Computed values

initially bare amorphous InGaZnO4, after replacing 7.7 O per nm² by 2 F each, 1.16 nm² cell by r2SCAN+rVV10 (remark: a rebuilt layer, which a real surface needn't reach; from a provisional projection; one patch of a glass that a learned potential made) => initial-state average ICOHP of the back bonds to O left unbroken, for surface Zn that gains 4 added F neighbors -1.86 eV, ⟨ICOHP⟩ of intact Zn–O backbonds, after modification, surface Zn with 4 added F -1.31 eV